Simulation summary

Q: What does r2SCAN meta-GGA give for HeTa$_{4}$P (space group No. 97) (non-spin-polarized)?
A: The heat of formation is 0.25 eV/atom.

Q: What does r2SCAN meta-GGA give for the (10-14) surface of Fe2Co (space group P-3m1)?
A: The E$_{vac}$ − E$_{F}$ is 4.20 eV.

Q: What does DFT-LDA give for L12 YAl3 (space group Pm-3m)?
A: The theoretical density is 3.85 g/cm^3, the decomposition energy ΔE$_{d}$ (compound minus competing phases) is 6 meV atom⁻¹ and the DOS at the Fermi level is 0.29 per eV per atom.
Experiment gives YAl3 (hexagonal, high-temperature) a density of 3.6 g/cm³.

Q: What does r2SCAN meta-GGA give for Hf$_{3}$Cu$_{2}$Sn (space group No. 129)?
A: The computed energy band gap is 0.00 eV.

Task: estimate the r2SCAN meta-GGA result for Ca3Dy2O6 (space group C2/m).
Answer: shear modulus of elasticity 63 GPa and elastic modulus 157 GPa

Task: estimate the HSE06 hybrid DFT result for ferrous pseudobrookite (FeTi$_{2}$O$_{5}$).
Answer: computed smallest direct gap 1.82 eV

Task: estimate the r2SCAN meta-GGA result for Mg$_{2}$PtGa (space group No. 194).
Answer: cell volume per atom 17.7 Å³/atom

Task: estimate the PBE0 result for Sr16AlHf7O32 (space group Pm) (remark: the magnetic order is undecided).
Answer: magnetic moment per atom 0.02 μB per atom